Computed values

Compound	Space group	System	Theory	Result
orthorhombic Zn3Se2Te	Imm2, orthorhombic	(001)-plane biaxial strain: +3%, cell clamped out of plane	SevenNet-l3i5+D3(BJ) (machine-learned potential)	strain-induced change in total energy 15.97 meV/atom; mean in-plane stress (negative in compression) 3.265 GPa
monoclinic Cs4AuCuAs2 (cesium gold copper arsenide)	C2/m, monoclinic	ε = +1.5% along [100], all other strain components zero	r2SCAN	calculated minimum direct band gap 1.260 eV